Q: What does DFT-r2SCAN give for a Cs3ScNb2O8(01-11) slab in P-3m1?
A: The specific surface energy is 0.40 J m-2.